Calculated properties

PBE0-D3(BJ) run on the gas-phase reaction Ta(OMe)5 + H2 → TaH(OMe)4 + MeOH finished: size of the imaginary frequency along the reaction coordinate at the transition state = 1078 cm-1, internuclear distance of the partially broken H-H bond in the activated complex = 1.027 Å, length of the Ta-O bond being cleaved at the first-order saddle point = 2.173 Å, forming O-H bond length in the transition state = 1.232 Å, forming Ta-H bond length in the transition state = 2.037 Å
PBE0-D3(BJ) run on gas-phase reaction Hf(NEtMe)(OMe)3 → HfH(OMe)3 + MeN=CHMe finished: size of the imaginary frequency along the reaction coordinate at the transition state = 201 cm-1, length of the C-H bond being cleaved at the first-order saddle point = 1.943 Å, length of the Hf-N bond being cleaved at the first-order saddle point = 2.389 Å, forming Hf-H bond length in the transition state = 1.931 Å
PBE0-D3(BJ) run on gas-phase reaction TiCp(OMe)3 → TiCpH(OMe)2 + HCHO finished: size of the imaginary frequency along the reaction coordinate at the transition state = 224 cm-1, length of the C-H bond being cleaved at the first-order saddle point = 1.582 Å, length of the Ti-O bond being cleaved at the first-order saddle point = 2.883 Å, forming Ti-H bond length in the transition state = 1.760 Å
PBE0-D3(BJ) run on gas-phase reaction Zn(OiPr)2 + HF → ZnF(OiPr) + iPrOH finished: size of the imaginary frequency along the reaction coordinate at the transition state = 351 cm-1, length of the F-H bond being cleaved at the first-order saddle point = 1.112 Å, length of the Zn-O bond being cleaved at the first-order saddle point = 1.869 Å, forming O-H bond length in the transition state = 1.247 Å, forming Zn-F bond length in the transition state = 2.153 Å
PBE0-D3(BJ) run on gas-phase reaction Al(N(CH3)2)2Cp → Al(CH3NCH2)Cp + HN(CH3)2 finished: size of the transition state's single imaginary frequency = 1263 cm-1, transition-state C–H bond length for the bond being broken = 1.555 Å, transition-state Al–N bond length for the bond being broken = 1.943 Å, N-H bond length in the transition state (forming bond) = 1.232 Å
PBE0-D3(BJ) run on gas-phase reaction Ta(OtBu)5 + NH3 → Ta(NH2)(OtBu)4 + tBuOH finished: size of the imaginary frequency along the reaction coordinate at the transition state = 622 cm-1, length of the N-H bond being cleaved at the first-order saddle point = 1.412 Å, length of the Ta-O bond being cleaved at the first-order saddle point = 2.244 Å, forming O-H bond length in the transition state = 1.116 Å, forming Ta-N bond length in the transition state = 2.191 Å
PBE0-D3(BJ) run on gas-phase reaction Si(NiPr2)(OMe)3 → SiH(OMe)3 + iPrN=CMe2 finished: size of the imaginary frequency along the reaction coordinate at the transition state = 601 cm-1, length of the C-H bond being cleaved at the first-order saddle point = 1.873 Å, length of the Si-N bond being cleaved at the first-order saddle point = 1.856 Å, forming Si-H bond length in the transition state = 1.675 Å
PBE0-D3(BJ) run on gas-phase reaction P(OEt)3 + NH3 → P(NH2)(OEt)2 + EtOH finished: size of the imaginary frequency along the reaction coordinate at the transition state = 114 cm-1, length of the N-H bond being cleaved at the first-order saddle point = 1.641 Å, length of the P-O bond being cleaved at the first-order saddle point = 1.996 Å, forming O-H bond length in the transition state = 1.009 Å, forming P-N bond length in the transition state = 1.885 Å
ωB97M-V run on the gas-phase reaction Mo(OEt)4 → MoH(OEt)3 + MeCHO finished: size of the imaginary frequency along the reaction coordinate at the transition state = 111 cm-1, length of the C-H bond being cleaved at the first-order saddle point = 1.927 Å, length of the Mo-O bond being cleaved at the first-order saddle point = 2.262 Å, forming Mo-H bond length in the transition state = 1.725 Å
PBE0-D3(BJ) run on gas-phase reaction CdMe2 + H2O → CdMe(OH) + CH4 finished: size of the imaginary frequency along the reaction coordinate at the transition state = 1380 cm-1, length of the O-H bond being cleaved at the first-order saddle point = 1.240 Å, length of the Cd-C bond being cleaved at the first-order saddle point = 2.415 Å, forming C-H bond length in the transition state = 1.409 Å, forming Cd-O bond length in the transition state = 2.212 Å
PBE0-D3(BJ) run on gas-phase reaction Zr(MeCp)2Me(OMe) + H2O → Zr(MeCp)2(OH)(OMe) + CH4 finished: size of the imaginary frequency along the reaction coordinate at the transition state = 992 cm-1, length of the O-H bond being cleaved at the first-order saddle point = 1.172 Å, length of the Zr-C bond being cleaved at the first-order saddle point = 2.520 Å, forming C-H bond length in the transition state = 1.439 Å, forming Zr-O bond length in the transition state = 2.345 Å
PBE0-D3(BJ) run on gas-phase reaction AlH2Et → AlH + C2H6 finished: size of the imaginary frequency along the reaction coordinate at the transition state = 953 cm-1, length of the Al-H bond being cleaved at the first-order saddle point = 1.597 Å, length of the Al-C bond being cleaved at the first-order saddle point = 2.316 Å, forming C-H bond length in the transition state = 1.805 Å